Compound; Symmetry; System; Theory; Remark; Result
PtCo2Fe3; P2/m; -; DFT (PBEsol); -; "density of states within about 0.2 eV of the Fermi level 0.758 states/eV per atom; spin polarisation near the Fermi level -51.17 %; largest spin moment on one atom 2.716 μB"
ordered Cd0.5Zn0.5Te; P3m1; under 6 GPa; PET-OMat-S+D3(BJ) (machine-learned potential); without LO-TO splitting; highest zone-center phonon frequency 213 cm⁻¹
GeSi4; C2; -; HSE06@PBE; -; calculated smallest direct gap 1.813 eV
Al4CuCdO8; F-43m; -; DFT (PBE); -; "density 4.722 g/cm³; mean distance to the nearest neighbour 1.956 Å; lattice constant a 8.337 Å; mean distance from the Cu site to its 4 nearest neighbours 2.027 Å"
TaFeP2I2; P-6m2; -1.6% biaxial strain parallel to (0001); PBE+D3(BJ); -; net magnetic moment 0.20 μB per atom
CuPt7; Fm-3m; -; AM05; -; formation energy -0.08 eV per atom
SrYIr4C4; F222; at 8 GPa; DFT (PBEsol); -; volume 13.6 Å³ per atom
SnAg2Cu; Fm-3m; lattice parameters set to LiAg2Sn values; rVV10; -; "density of states within about 0.2 eV of the Fermi level 0.245 states/eV per atom; mean Fermi velocity 10.83 10⁵ m/s"
TaWSe4; -; sheet, +2.25% biaxial strain in its plane; DFT-LDA; -; work function 5.63 eV
Fe3CoB4; Pm; -; WC; -; net magnetic moment 0.44 μB per atom
ordered Al0.8In0.2N; R-3m; -; PET-OMat-S (machine-learned potential); -; elastic constant C44 144.8 GPa
CoNiCu; P3m1; -; EAM (force field); without LO-TO splitting; highest zone-center phonon frequency 271 cm⁻¹